DFT results

| compound | space group | case | method | result |
|---|---|---|---|---|
| CrLiRb₂F₆ | Fm3̄m, cubic | double counting: following, kelvin: 600 | PBEsol+DMFT at 600 K | DMFT average long-lived local moment per Cr atom 2.9 μ_B |
| Pt₄GdSi₂ | Cmmm, orthorhombic | - | DFT (PBE) | volume 17.0 Å³ per atom |